First-principles data

PBE0-1/3 run on AlBr4 in P-1, neutral H interstitial, 30-atom cell (remark: doubtful: differences from other cells or methods may come from unequal k-meshes, smearings or other settings) finished: largest spin moment on one atom = 0.371 μB
r2SCAN+D3(BJ)-ATM run on Mg2RhIn3 in Pmma, neutral magnesium vacancy (V(Mg)) (10-fold site), 24 atoms per supercell finished: density of states within about 0.4 eV of the Fermi level = 0.388 states/eV per atom
PET-OMat-S (machine-learned potential) run on Fe2Al3Si in Fd-3m, germanium incorporated on the aluminum sublattice (Ge(Al)), on 1 of 12 sublattice sites finished: substitution energy = 0.90 eV
AM05 run on GeSi13 in Cm, As substituting for Si (site 7 of 7), 1 in 65 (remark: doubtful: it includes the strain energy of another functional's geometry) finished: substitution energy = 0.40 eV
DFT-PBEsol run on ordered Cs0.2Rb0.8I(11-20) in R-3m, slab thickness = 10.4 Å finished: electron affinity = 1.79 eV
DFT-r2SCAN run on Sn5Te6 in C2/m finished: lattice constant a = 7.599 Å, lattice constant b = 13.29 Å, lattice constant c = 7.669 Å
DFT-HSE06 run on ordered Zn0.25Cd0.75Te in P1 finished: computed band gap = 1.75 eV
DFT-PBEsol run on Ti5Ru6Zn in Immm, neutral antisite zinc on the titanium sublattice (Zn(Ti)) (site 1 of 3), 24-atom supercell, referenced to the pure elements finished: formation energy = 1.62 eV
r2SCAN+D3(BJ) run on V4AgS8(001) in I-4m2, slab thickness = 4.8 Å finished: work function = 5.59 eV
WC run on Y2Al(001) in Pnma, slab thickness = 18.7 Å finished: density of states within about 0.2 eV of the Fermi level = 1.031 states/eV per atom
DFT-PBEsol run on FeCoGa(100) in I4mm, slab thickness = 7.1 Å finished: surface energy = 2.40 J/m²
DFT-r2SCAN run on Na2CrO4 in I-42m finished: computed band gap = 3.33 eV
DFT-r2SCAN run on BaCu4P2 in R-3m, Cd substituting for Cu (6-fold site), 1 in 16 finished: density of states within about 0.4 eV of the Fermi level = 0.221 states/eV per atom
r2SCAN+D3(BJ)+SOC run on Sr4As2Te in I41/amd, Se substituting for As, 1 in 8 finished: substitution energy = -0.85 eV
r2SCAN+D3(BJ) run on Ca4Sn3GeN8 in R-3m, neutral N vacancy (next to 3 Ca and 3 Sn), 32-atom cell, from the pure elements (remark: doubtful: it includes the strain energy of another functional's geometry) finished: formation energy = 3.06 eV
DFT-r2SCAN run on Nb6CoRh in Pm-3 finished: density = 8.990 g/cm³, mean distance to the nearest neighbour = 2.614 Å, lattice constant a = 5.103 Å, mean distance from Rh to its 12 nearest neighbours = 2.856 Å, mean distance from Co to its 12 nearest neighbours = 2.849 Å